Computed values

Within transition-state theory on optB88-vdW//r2SCAN+rVV10, the reaction O-H* + Ru(EtCp)2 → O-Ru(EtCp)* + EtCpH (Ru(EtCp)2 = bis(ethylcyclopentadienyl)ruthenium) at a full inhibitor layer of bis(dimethylamino)dimethylsilane (bound by SiMe2(NMe2)2 + H* → SiC4H12N* + C2H7N; 0.7 per nm²) on methylated amorphous SiO2 (a model of SiOCH), with 2.8 Si-CH3 and 1.4 OH per nm² (1.45 nm² cell, gas at 10 Pa) (remark: not checked against measurements; one patch of a glass that a learned potential made; the slab may have a lower form; with estimated vibrations) is found to have an Arrhenius activation energy of the gaseous product's desorption step, 250 °C of 1.42 eV and a log10 of the rate coefficient for desorption of the gaseous product in s⁻¹ at 250 °C of 5.5.